Calculated properties

Crystal  Symmetry  Functional  4d-projected local density of states at the Fermi level per eV per yttrium atom  5d-projected local density of states at the Fermi level per eV per gold atom
Au2Y5  C2/c  r²SCAN  0.88  0.056